optB88-vdW gives triclinic VRu$_5$ (P1, triclinic) a density of states within about 0.4 eV of the Fermi level of 0.949 states/eV per atom.
BLYP predicts that a neutral N vacancy (next to 2 Hf and 4 Ti) in HfTi3C2N2 (P4/mmm) (32-atom cell) has a density of states within about 0.4 eV of the Fermi level of 0.324 states/eV per atom.
r2SCAN meta-GGA gives tetragonal Y$_4$Au$_3$Zn (P4/mmm, tetragonal) a density of states within about 0.4 eV of the Fermi level of 0.596 states/eV per atom.
HISS gives La on the Sr site (La$_\text{Sr}$) in orthorhombic Sr$_2$AuZn$_4$Ge$_3$ (C222, orthorhombic) (substitution level 1/6) a density of states within about 0.4 eV of the Fermi level of 0.231 states/eV per atom.
GAM predicts that Nb on the Ti site (Nb$_\text{Ti}$) in tetragonal TiRuPtAl (P4mm, tetragonal) (substitution level 1/8) has a density of states within about 0.4 eV of the Fermi level of 0.693 states/eV per atom.
r2SCAN meta-GGA predicts that cubic FeCoGaSi (F$\bar{4}$3m, cubic) has a density of states within about 0.4 eV of the Fermi level of 0.570 states/eV per atom.
vdW-DF2 predicts that Si on the Sb site (Si$_\text{Sb}$) (next to 4 Sb and 6 Zr) in tetragonal Zr$_3$Sb$_4$ (I4/mmm, tetragonal) (Si doping level: 5%) has a density of states within about 0.4 eV of the Fermi level of 0.623 states/eV per atom.
r2SCAN+D3(BJ) gives a neutral native Se interstitial (Se$_\text{i}$) in monoclinic ordered Hf$_{0.5}$Ti$_{0.5}$Se$_{1.5}$Te$_{0.5}$ (P2$_1$/m, monoclinic) (24-atom host supercell) a density of states within about 0.4 eV of the Fermi level of 0.287 states/eV per atom.